DFT results

Q: What does r2SCAN give for AgCu<sub>3</sub> in P4/mmm?
A: The ΔE<sub>f</sub> is 0.08 eV per atom.

Q: What does BEEF-vdW give for the neutral C interstitial (C<sub>i</sub>) in AlMnPd<sub>6</sub> in P4/mmm (32 atoms per supercell)?
A: The density of states within about 0.4 eV of the Fermi energy is 0.683 states/eV per atom, the spin polarisation near the Fermi level is 6.65 %, the net spin magnetization integrated over the cell is 16.13 μB and the max. atomic spin moment m<sub>s</sub> is 3.903 μB.

Q: What does vdW-DF3-opt1 give for BaGePd<sub>2</sub>(11-20) in P6<sub>3</sub>/mmc (6.6 Å thick film) (remark: doubtful: it includes the strain energy of another functional's geometry)?
A: The specific surface energy is 0.97 J m-2.

Task: estimate the HSE06 result for neutral Ga on the vanadium site (Ga<sub>V</sub>) (site 1 of 2) in Ga<sub>2</sub>RuV<sub>5</sub> in P-4m2 (pure-element reservoirs, 32-atom supercell) (remark: doubtful: it includes the strain energy of another functional's geometry).
Answer: formation enthalpy 0.10 eV